cubic ordered In0.875Al0.125Sb (No. 216) | HSE06 | theoretical band gap with spin-orbit coupling 0.34 eV
La2Pt4SnSi3 (P-4m2) | r²SCAN | theoretical band gap with spin-orbit coupling 0.00 eV
PdAu2Sn2Sb2 (C2/m) | r²SCAN | theoretical band gap with spin-orbit coupling 0.00 eV
orthorhombic Ti2Sn (No. 62) | r²SCAN | theoretical band gap with spin-orbit coupling 0.00 eV
Zr4IrN2 (Cmcm) | r²SCAN | theoretical band gap with spin-orbit coupling 0.00 eV
monoclinic ScAgAu4 (No. 12) | r²SCAN | theoretical band gap with spin-orbit coupling 0.00 eV
orthorhombic YSc2Ir (No. 63) | r²SCAN | theoretical band gap with spin-orbit coupling 0.00 eV
tetragonal LaGa2Bi (No. 123) | r2SCAN+rVV10 | theoretical band gap with spin-orbit coupling 0.00 eV
cubic Re3Fe2 (No. 213) | r²SCAN | theoretical band gap with spin-orbit coupling 0.00 eV
orthorhombic Sb3As (No. 25) | HSE06 | theoretical band gap with spin-orbit coupling 0.00 eV
HfCu3Zn (P21/m) | r²SCAN | theoretical band gap with spin-orbit coupling 0.00 eV
La2Pd6Au (P-3m1) | r²SCAN | theoretical band gap with spin-orbit coupling 0.00 eV